First-principles data

## V2MoO5 (P2/c)
r²SCAN+U results
site magnetic moment (max.): 1.51 μB
μ_0M_s: 0.53 T

## VGd (P-1)
r²SCAN results
site magnetic moment (max.): 7.57 μB
μ_0M_s: 1.93 T
abs(P(E_F)): 4 %

## Cr2NbP2 (P-3)
r²SCAN results
site magnetic moment (max.): 2.59 μB
μ_0M_s: 0.00 T
abs(P(E_F)): 0.00 %

## FeK4Te3 (P1)
r²SCAN results
remark: the magnetic order is undecided
site magnetic moment (max.): 3.43 μB
μ_0M_s: 0.04 T
abs(P(E_F)): 100 %
magnetic energy difference ΔE = E_other − E_FM (lowest-energy other order): -7 meV per magnetic atom

## Zn3Ba2Se5 (I4/mmm)
r²SCAN results
remark: the magnetic order is undecided
site magnetic moment (max.): 0.15 μB
μ_0M_s: 0.01 T
abs(P(E_F)): 80 %
magnetic energy difference ΔE = E_other − E_FM (lowest-energy other order): 0.0 meV per magnetic atom

## V2GaSn (P-6m2)
r²SCAN results
site magnetic moment (max.): 1.73 μB
μ_0M_s: 0.09 T
abs(P(E_F)): 20 %
magnetic energy difference ΔE = E_other − E_FM (lowest-energy other order): -100 meV per magnetic atom

## Ni3Mn2Si3 (Cmcm)
r²SCAN results
site magnetic moment (max.): 3.03 μB
μ_0M_s: 0.00 T
abs(P(E_F)): 0.00 %
magnetic energy difference ΔE = E_other − E_FM (lowest-energy other order): -60 meV per magnetic atom

## FeCN3H6S2 (C2/c)
HSE06+D3 results
site magnetic moment (max.): 3.63 μB
μ_0M_s: 0.00 T
magnetic energy difference ΔE = E_other − E_FM (lowest-energy other order): -394 meV per magnetic atom

## Co2Mn3Ge5 (P-3m1)
r²SCAN results
site magnetic moment (max.): 3.56 μB
μ_0M_s: 0.91 T
abs(P(E_F)): 3 %
magnetic energy difference ΔE = E_other − E_FM (lowest-energy other order): 12 meV per magnetic atom

## Y3O3TeCl (P4mm)
r²SCAN+rVV10 results
remark: the magnetic order is undecided
site magnetic moment (max.): 0.22 μB
μ_0M_s: 0.00 T
abs(P(E_F)): 31 %

## Al2RuFe (P4/mmm)
r²SCAN results
site magnetic moment (max.): 2.43 μB
μ_0M_s: 0.00 T
abs(P(E_F)): 0.00 %
magnetic energy difference ΔE = E_other − E_FM (lowest-energy other order): -33.9 meV per magnetic atom

## NbRuLiNaO6 (Pc)
r²SCAN results
site magnetic moment (max.): 1.31 μB
μ_0M_s: 0.00 T
magnetic energy difference ΔE = E_other − E_FM (lowest-energy other order): -119 meV per magnetic atom

## Tc2Nb4O15 (P-1)
r²SCAN results
site magnetic moment (max.): 1.35 μB
μ_0M_s: 0.00 T
magnetic energy difference ΔE = E_other − E_FM (lowest-energy other order): -131.7 meV per magnetic atom

## V2OCl4 (P-1)
HSE06+D3 results
remark: the magnetic order is undecided
site magnetic moment (max.): 1.50 μB
μ_0M_s: 0.34 T
magnetic energy difference ΔE = E_other − E_FM (lowest-energy other order): 0.0 meV per magnetic atom

## FeSeF7 (C2/c)
r²SCAN+U+rVV10 results
site magnetic moment (max.): 3.99 μB
μ_0M_s: 0.00 T
magnetic energy difference ΔE = E_other − E_FM (lowest-energy other order): -39 meV per magnetic atom

## Ir2CaO5 (P2/m)
r²SCAN results
site magnetic moment (max.): 0.36 μB
μ_0M_s: 0.01 T
abs(P(E_F)): 3 %